With DFT-r2SCAN, we obtain for an O atom (of a hydroxyl; neighbours Ga at 1.87 Å (which has 4 O), Zn at 2.16 Å (5 O); H at 0.971 Å; 0.97 Å from the defect) at interstitial H (charge -1; as a hydroxyl; nearest metals Ga at 2.3 Å, Zn at 2.6 Å, Zn at 2.7 Å, Ga at 2.7 Å and Ga at 3.4 Å) in amorphous Ga-Zn oxide (Ga:Zn = 1:5) (remark: not checked against measurements; a learned potential made the glass; metals trap two of the electrons, and in HSE06 such forms are almost never as stable as charge +1; without the cell's charged background, about 0.2 eV higher per unit of positive charge; with the core hole its sign may differ) an initial-state O 1s binding-energy shift (relative to its element's mean in the defect-free film) of 0.14 eV and an initial-state O 1s binding-energy shift (relative to the same atom without the defect) of -0.15 eV.
With DFT-r2SCAN, we obtain for an O atom (bonded to 2 Ga and 2 Zn; to 2 Ga and 1 Zn without the defect; 3.34 Å from the defect) at an O vacancy (charge 0; the missing O was bonded to 1 Ga and 2 Zn; nearest metals Zn at 1.6 Å, Ga at 1.6 Å, Zn at 2.1 Å, Zn at 3.3 Å and Ga at 3.3 Å) in amorphous InGaZnO_x (In/Ga/Zn molar ratio 1/1/2) (remark: not checked against measurements; a learned potential made the glass; includes a lasting rearrangement of the glass; with the core hole its sign may differ) an initial-state O 1s binding-energy shift (relative to its element's mean in the defect-free film) of 0.34 eV and an initial-state O 1s binding-energy shift (relative to the same atom without the defect) of 0.01 eV.
Calculations on an O atom (bonded to 4 In; 2.99 Å from the defect) at an O vacancy with one H 2.3 Å away (charge -1; as H on metal; the missing O was bonded to 1 In and 2 Zn; the metals nearest to the vacant site are Zn at 1.5 Å, Zn at 1.6 Å, In at 1.8 Å, In at 3.0 Å and In at 3.7 Å) in In-Zn-O in the amorphous phase (In:Zn at. ratio 5:1) with DFT-r2SCAN (remark: not checked against measurements; a learned potential made the glass; it may ionize in a larger cell; metals trap two of the electrons, and in HSE06 such forms are almost never as stable as charge +1; without the cell's charged background, about 0.2 eV higher per unit of positive charge; with the core hole its sign may differ) yield an initial-state O 1s binding-energy shift (relative to its element's mean in the defect-free film) of 0.36 eV and an initial-state O 1s binding-energy shift (relative to the same atom without the defect) of 0.13 eV.
With DFT-r2SCAN, we obtain for an O atom (bonded to 2 In and 2 Zn; to 1 In and 3 Zn without the defect; 3.60 Å from the defect) at interstitial H (charge -1; as a hydroxyl; nearest metals In at 2.2 Å, In at 2.5 Å, Zn at 2.5 Å, In at 2.9 Å and Zn at 3.2 Å) in In-Zn-O in the amorphous phase (In:Zn at. ratio 2:1) (remark: not checked against measurements; a learned potential made the glass; it may ionize in a larger cell; metals trap two of the electrons, and in HSE06 such forms are almost never as stable as charge +1; without the cell's charged background, about 0.2 eV higher per unit of positive charge; with the core hole its sign may differ) an initial-state O 1s binding-energy shift (relative to its element's mean in the defect-free film) of 0.26 eV and an initial-state O 1s binding-energy shift (relative to the same atom without the defect) of 0.01 eV.
With DFT-r2SCAN, we obtain for an O atom (bonded to 2 In and 1 Ga; 3.56 Å from the defect) at an O vacancy (charge +2; the missing O was bonded to 4 In; nearest metals In at 2.1 Å, In at 2.2 Å, In at 2.2 Å, In at 2.2 Å and Ga at 3.4 Å) in In-Ga-O in the amorphous phase (In:Ga at. ratio 1:1) (remark: not checked against measurements; a learned potential made the glass; without the cell's charged background, about 0.2 eV higher per unit of positive charge; with the core hole its sign may differ) an initial-state O 1s binding-energy shift (relative to its element's mean in the defect-free film) of 0.12 eV and an initial-state O 1s binding-energy shift (relative to the same atom without the defect) of 0.38 eV.
Calculations on an O atom (bonded to 2 In, 1 Ga and 1 Zn; 3.13 Å from the defect) at an O vacancy with one H 2.1 Å away (charge -1; as H on metal; the missing O was bonded to 3 In and 1 Zn; the metals nearest to the vacant site are Zn at 1.7 Å, In at 1.7 Å, In at 2.1 Å, In at 2.6 Å and Zn at 3.6 Å) in amorphous InGaZnO_x (In/Ga/Zn molar ratio 2/1/2) with DFT-r2SCAN (remark: not checked against measurements; a learned potential made the glass; it may ionize in a larger cell; metals trap two of the electrons, and in HSE06 such forms are almost never as stable as charge +1; without the cell's charged background, about 0.2 eV higher per unit of positive charge; with the core hole its sign may differ) yield an initial-state O 1s binding-energy shift (relative to its element's mean in the defect-free film) of -0.50 eV and an initial-state O 1s binding-energy shift (relative to the same atom without the defect) of -0.14 eV.
Calculations on an O atom (bonded to 2 In and 1 Ga; 3.11 Å from the defect) at an O vacancy (charge 0; the missing O was bonded to 1 In, 1 Ga and 1 Zn; nearest metals Zn at 1.6 Å, Ga at 1.6 Å, In at 2.2 Å, Ga at 3.2 Å and Ga at 3.7 Å) in amorphous InGaZnO_x (In/Ga/Zn molar ratio 3/2/1) with DFT-r2SCAN (remark: not checked against measurements; a learned potential made the glass; with the core hole its sign may differ) yield an initial-state O 1s binding-energy shift (relative to its element's mean in the defect-free film) of -0.16 eV and an initial-state O 1s binding-energy shift (relative to the same atom without the defect) of -0.13 eV.
With DFT-r2SCAN, we obtain for an O atom (bonded to 1 In and 3 Zn; 3.41 Å from the defect) at an O vacancy (charge 0; the missing O was bonded to 1 In, 1 Ga and 1 Zn; nearest metals Ga at 1.6 Å, Zn at 1.8 Å, In at 2.5 Å, Zn at 3.2 Å and Ga at 3.3 Å) in amorphous InGaZnO_x (In/Ga/Zn molar ratio 1/2/1) (remark: not checked against measurements; a learned potential made the glass; with the core hole its sign may differ) an initial-state O 1s binding-energy shift (relative to its element's mean in the defect-free film) of 0.89 eV and an initial-state O 1s binding-energy shift (relative to the same atom without the defect) of 0.28 eV.
With DFT-r2SCAN, we obtain for an O atom (of a hydroxyl; neighbours Zn at 2.01 Å (which has 4 O), In at 2.24 Å (4 O); H at 0.977 Å; 0.98 Å from the defect) at interstitial H (charge -1; as a hydroxyl; nearest metals Zn at 2.5 Å, In at 2.7 Å, Zn at 2.7 Å, Zn at 2.8 Å and In at 3.1 Å) in amorphous In-Ga-Zn oxide (In:Ga:Zn = 2:1:3) (remark: not checked against measurements; a learned potential made the glass; metals trap two of the electrons, and in HSE06 such forms are almost never as stable as charge +1; includes a lasting rearrangement of the glass; without the cell's charged background, about 0.2 eV higher per unit of positive charge; with the core hole its sign may differ) an initial-state O 1s binding-energy shift (relative to its element's mean in the defect-free film) of 0.22 eV and an initial-state O 1s binding-energy shift (relative to the same atom without the defect) of 0.26 eV.
With DFT-r2SCAN, we obtain for an O atom (bonded to 1 In and 3 Zn; 3.33 Å from the defect) at interstitial H (charge -1; as a hydroxyl; nearest metals Zn at 2.5 Å, Zn at 2.6 Å, Zn at 2.7 Å, In at 2.9 Å and Zn at 3.2 Å) in amorphous In-Zn oxide (In:Zn = 1:1) (remark: not checked against measurements; a learned potential made the glass; it may ionize in a larger cell; metals trap two of the electrons, and in HSE06 such forms are almost never as stable as charge +1; without the cell's charged background, about 0.2 eV higher per unit of positive charge; with the core hole its sign may differ) an initial-state O 1s binding-energy shift (relative to its element's mean in the defect-free film) of 0.23 eV and an initial-state O 1s binding-energy shift (relative to the same atom without the defect) of -0.05 eV.
Calculations on an O atom (bonded to 2 In and 1 Ga; 2.77 Å from the defect) at an O vacancy holding one H (charge -1; as H on metal; the missing O was bonded to 2 In and 1 Ga; nearest metals In at 1.6 Å, In at 2.1 Å, Ga at 2.4 Å, Zn at 3.6 Å and In at 3.9 Å) in amorphous InGaZnO_x (In/Ga/Zn molar ratio 10/1/1) with DFT-r2SCAN (remark: not checked against measurements; a learned potential made the glass; it may ionize in a larger cell; metals trap two of the electrons, and in HSE06 such forms are almost never as stable as charge +1; without the cell's charged background, about 0.2 eV higher per unit of positive charge; with the core hole its sign may differ) yield an initial-state O 1s binding-energy shift (relative to its element's mean in the defect-free film) of -0.06 eV and an initial-state O 1s binding-energy shift (relative to the same atom without the defect) of -0.04 eV.
Calculations on an O atom (bonded to 2 Ga and 1 Zn; 2.84 Å from the defect) at interstitial H (charge +1; as a hydroxyl; nearest metals Ga at 2.4 Å, Zn at 2.5 Å, Ga at 2.5 Å, Ga at 2.6 Å and Zn at 3.3 Å) in Ga-Zn-O in the amorphous phase (Ga:Zn at. ratio 2:1) with DFT-r2SCAN (remark: not checked against measurements; a learned potential made the glass; without the cell's charged background, about 0.2 eV higher per unit of positive charge; with the core hole its sign may differ) yield an initial-state O 1s binding-energy shift (relative to its element's mean in the defect-free film) of 0.03 eV and an initial-state O 1s binding-energy shift (relative to the same atom without the defect) of 0.14 eV.